First-principles data

compound	case	method	remark	result
Cl segregated at the Σ3 (112)[1-10] symmetric tilt grain boundary in fcc Rh	substituted for the most compressed Rh atom, one solute atom per 0.71 nm² of grain boundary	DFT-r2SCAN	this method missed its lab check	segregation energy from a substitutional site in bulk Rh (negative if bound) -0.16 eV
Co at the Rh/TiN coincidence phase boundary with (111) planes facing each other and N-terminated TiN	substituting at the most open Rh lattice site, areal density one solute per 1.00 nm², 16:13 cell matching, rotation angle 13.9°, TiN in-plane strains of -0.4% and -0.4%	DFT-r2SCAN	not checked against measurements; an idealized interface, with no sites tried inside the TiN	segregation energy from a substitutional site in bulk Rh (negative if bound) -0.10 eV
Ni at the Rh/SiO2 coincidence phase boundary, (111) plane of Rh against the O-terminated (0001) plane of α-quartz SiO2	solute at the most stable interstitial site, one per 0.81 nm², 13:4 coincidence cell, 13.9° rotation, SiO2 strained by -1.5% and -1.5%	DFT-r2SCAN	not checked against measurements; an idealized interface, with no sites tried inside the SiO2	segregation energy from a substitutional site in bulk Rh (negative if bound) -0.27 eV
F at the Rh(111)/TaN(0001) coincidence interface with Ta-terminated WC-type TaN	1 solute per 1.00 nm², 16:13 surface unit cell match, twist angle 13.9°, TaN strain 1.5% and 1.5%	RPBE	not checked against measurements; an idealized interface, with no sites tried inside the TaN	segregation energy from a substitutional site in bulk Rh (negative if bound) (most stable site) -2.72 eV